Formula & System & Method & Remark & Energy to split into supported clusters of 4 and 2 atoms [eV] \\
\hline
a 6-atom Ni cluster on β-Si3N4(10-10) with 4.5 NH2 and 4.5 NH per nm² & lowest form found, unreacted with the surface & HSE06+D3(BJ)//r2SCAN+rVV10 & the same calculation in r2SCAN+rVV10 missed its lab check; an atom lies within the surface; rests on an intact structure that is metastable against reacting with the surface; the program warned about an electronic state & 1.31 \\